DFT results

BaSr2UO6 (space group Pc, no. 7) was studied in HSE06 hybrid DFT, where its theoretical band-gap energy equals 4.24 eV.
Within HSE06 hybrid DFT, ScHSe (space group P-6m2, no. 187) is found to have a theoretical band-gap energy of 1.48 eV.
LiAl(TeO3)2 (space group R3, no. 146) was studied in HSE06+D3, where its theoretical band-gap energy equals 4.55 eV.
Within DD-r2SCANH with spin-orbit coupling, KSrBiTeO6 (space group P-1, no. 2) is found to have a theoretical band-gap energy of 2.88 eV.
Pb2Bi2O7 (space group Cc) was studied in HSE06 hybrid DFT, where its theoretical band-gap energy equals 1.49 eV.
Within r2SCAN+U, AlRh3Ir8V12O48 (space group C2/m, no. 12) is found to have a theoretical band-gap energy of 0.77 eV.
Cs4KGeAs3 (space group Pnma, no. 62) was studied in HSE06 hybrid DFT, where its theoretical band-gap energy equals 1.20 eV.
Measurements on TiO2 (anatase, I41/amd) find a band gap of 3.2 eV (bulk value). Within DD-r2SCANH, TiO2 (space group Pbcn, no. 60) is found to have a theoretical band-gap energy of 3.79 eV.
As measured, Mg0.5Zn0.5O (alloy) has a band gap of 4.5 eV (film). Within HSE06 hybrid DFT, ordered Mg0.5Zn0.5O (space group Pna21, no. 33) is found to have a theoretical band-gap energy of 3.87 eV.
Within HSE06 hybrid DFT, Au3InO6 (space group R-3, no. 148) is found to have a theoretical band-gap energy of 0.82 eV.
Within HSE06 hybrid DFT, HgGaAlGeAs4 (space group I-4) is found to have a theoretical band-gap energy of 0.89 eV.
Ti3SnO8 (space group P2/m, no. 10) was studied in B3LYP, where its theoretical band-gap energy equals 4.01 eV.